Simulation summary

SiHCl2 adsorbed on Si-terminated IrSi(011) (axes b < a < c) precovered with 2.5 CH2CHCH2 per nm², 1.57 nm² surface supercell; r²SCAN+rVV10//rev-vdW-DF2 (remark: the same calculation in rev-vdW-DF2 missed its lab check on clean surfaces); formation energy (against HCl(g), SiH4(g) and H2(g)): -3.09 eV
OH-terminated α-cristobalite SiO2(101) with 4.9 single Si-OH groups per nm², band of the O-H stretch of weakly hydrogen-bonded OH bonded to Si (the higher in wavenumber of 2 such; 2 modes per cell) at the reacting site before the step O-H* + SiMe2(NMe2)2 → O-SiMe(NMe2)2* + CH4, 1.6 nm² supercell; r²SCAN+rVV10; mean length of the stretching bonds: 0.964 Å; Cartesian force constant between the bond's two atoms (along the bond): 48.9 eV/Å²; hydrogen-bond length from H to O: 2.55 Å
Si(100)-(2×1), with one OH and one H on each dimer, and every OH on the same side of the row, etch step (*Si)2(*SiH)Si(OH) + HBr(g) → (*Si)2(*SiH)SiBr + H2O(g) (HBr replacing OH), 1.18 nm² cell; RPBE//r²SCAN+rVV10 (remark: r2SCAN+rVV10 missed its lab check on barriers; a higher saddle may lie on the way; the saddle covers only a later part of the step; the surface is metastable, as it has a lower form); activation barrier (from the adsorbed state): 0.67 eV
wurtzite aluminum nitride, Si–Ti defect pair (Si_{Al}–Ti_{Al}), charge +1, spin 1/2, about C1 symmetry, nucleus: Al with 4 N at 1.87 to 1.95 Å, 3.17 Å from the atom with the most spin; DD-PBE0 on HSE06 geometries; net spin on the atom (in its Voronoi cell): 0.007 electrons
non-crystalline In-Zn oxide of metal composition In:Zn = 1:2, O atom (bonded to 1 In and 3 Zn; to 1 In and 2 Zn without the defect; 2.84 Å from the defect) at an O vacancy holding two H (charge 0; as two H on metals; the missing O was bonded to 2 In and 1 Zn; nearest metals Zn at 1.8 Å, In at 1.9 Å, In at 2.4 Å, In at 3.1 Å and Zn at 3.6 Å); HSE06 on r²SCAN geometries (remark: such values missed their lab check; a learned potential made the glass); quadrupole coupling C_Q of ¹⁷O: 3.70 MHz
molybdenum disilicide (I4/mmm), vacancy-mediated migration of Pd, substitutional on the Mo site, paired with a Mo vacancy, chemical potentials limited by the elemental phases or spontaneous vacancy formation, competing compounds neglected; optB86b-vdW on r²SCAN geometries (remark: the same calculation in r2SCAN missed its lab check; may not be converged with the cell's size; an upper bound; diffusion in real samples may be far faster); activation energy of diffusion with equilibrium vacancies (Mo-rich): 9.24 eV; activation energy of diffusion with equilibrium vacancies (Si-rich): 7.87 eV
non-crystalline Ga-Zn oxide of metal composition Ga:Zn = 2:1, O atom (bonded to 2 Ga and 1 Zn; 3.10 Å from the defect) at an O vacancy holding one H (charge +1; as H on metal; the missing O was bonded to 2 Ga and 2 Zn; nearest metals Ga at 2.2 Å, Zn at 2.4 Å, Ga at 2.4 Å, Zn at 2.6 Å and Ga at 3.5 Å); r²SCAN (remark: not checked against measurements; a learned potential made the glass; without the cell's charged background, about 0.2 eV higher per unit of positive charge; with the core hole its sign may differ); initial-state O 1s binding-energy shift (relative to its element's mean in the defect-free film): 0.22 eV; initial-state O 1s binding-energy shift (relative to the same atom without the defect): 0.44 eV
reaction Rh(Me-amd)(CO)2(g) → Rh(s) + CH3NC(CH3)NCH2(g) + 2 CO(g) + 1/2 H2(g), Me-amd: N,N'-dimethylacetamidinate; CCSD(T) with measured sublimation enthalpies; reaction enthalpy at 298 K: 1.55 eV
bare, unpassivated (110) RuAl, C atom (bonded to 3 H and N; C-N 1.47 Å; one of 6 alike) of intact adsorbed Ti(NMe2)4, adsorbate coverage of 1.00 per nm²; r²SCAN ΔSCF on r²SCAN+rVV10 geometries (remark: not checked against measurements); core-level C 1s binding-energy shift (relative to C bonded to 3 H and N in gaseous Ti(NMe2)4, a mean over 8 such atoms, after adding the adsorbate-free surface's work function): -0.66 eV; initial-state part of the C 1s shift (relative to C bonded to 3 H and N in gaseous Ti(NMe2)4, a mean over 8 such atoms, after adding the adsorbate-free surface's work function): 1.50 eV; final-state (screening) part of the C 1s shift (relative to C bonded to 3 H and N in gaseous Ti(NMe2)4, a mean over 8 such atoms, after adding the adsorbate-free surface's work function): -2.16 eV
amorphous InGaZnO_x (In/Ga/Zn molar ratio 2/1/3), O atom (bonded to 3 In and 1 Zn; 3.77 Å from the defect) at an O vacancy holding one H (charge -1; as H on metal; the missing O was bonded to 2 In and 2 Zn; nearest metals Zn at 1.8 Å, Zn at 1.9 Å, In at 2.4 Å, In at 3.1 Å and Zn at 3.5 Å); r²SCAN (remark: such values missed their lab check; a learned potential made the glass; the structure isn't a minimum in HSE06; it may ionize in a larger cell; metals trap two of the electrons, and in HSE06 such forms are almost never as stable as charge +1); quadrupole coupling C_Q of ¹⁷O: 2.65 MHz; field-gradient asymmetry η: 0.17
rock-salt magnesium oxide, substitutional Re impurity at the Mg site, defect charge of -1; PBEsol (partly with r²SCAN force constants) + T-matrix (remark: not checked against measurements; the defect's scattering is probably a little low; a charged defect's resonance can depend on the cell's size); lowest resonant phonon-scattering frequency (sharp or broad, from the scattering phase shifts): 4.2 THz
the product complex of the gas-phase silylation NbH3Cp2 + SiH4 → NbH3(SiH3)Cp + CpH, singlet; ωB97X-D3(BJ); Nb-C distance (bond that the reaction breaks): 2.29 Å; Nb-C Mayer bond order (bond that the reaction breaks): 2.45; H-Si distance (bond that the reaction breaks): 2.98 Å; H-Si Mayer bond order (bond that the reaction breaks): 0.00; Nb-Si distance (bond that the reaction forms): 2.69 Å; Nb-Si Mayer bond order (bond that the reaction forms): 0.46
pre-reaction complex of the gas-phase ligand exchange IrHF5 + BH3 → IrH2F4 + BH2F, 2S + 1 = 4; PBE0-D3(BJ)//ωB97X-D3(BJ) (remark: not checked against measurements; strong spin-orbit coupling is left out); enthalpy at 298 K relative to the separated reactants: -122.0 kJ/mol
polar orthorhombic (Pca21) HfO2 with Er on 6.25% of the cation sites and compensating vacancies on 1.56% of the O sites, (001) film at +2% biaxial strain, one quasi-random Hf30Er2O63 cell, uniform polarization reversal with oxygen crossing the cation planes, through Pbcm; r²SCAN+rVV10 (remark: 4f levels left out); volume per cation site (at the transition state): 33.30 Å³; calculated band gap (at the transition state): 3.52 eV
gas-phase reaction between Sb(N(CH3)2)3 and Si2H6 that forms SbH(N(CH3)2)2 and CH3N(CH3)SiH2SiH3; transition-state theory with Eckart tunneling on PBE0-D3(BJ)//ωB97X-D3(BJ) (remark: not checked against measurements); log10 of the rate constant in cm³ molecule⁻¹ s⁻¹ (100 °C, high-pressure limit): -22.1; log10 of the rate constant in cm³ molecule⁻¹ s⁻¹ (200 °C, high-pressure limit): -20.7; log10 of the rate constant in cm³ molecule⁻¹ s⁻¹ (300 °C, high-pressure limit): -19.8; log10 of the rate constant in cm³ molecule⁻¹ s⁻¹ (400 °C, high-pressure limit): -19.1
nickel monoaluminide (Pm-3m), randomly placed Nb atoms on Al sites, starting from ferromagnetic order, with defects on 12% of aluminum positions, or 6.1 out of 100 sites in the crystal; GGA-PBEsol; mean size of an atom's magnetic moment: 0.00 μB; largest size of an atom's magnetic moment: 0.05 μB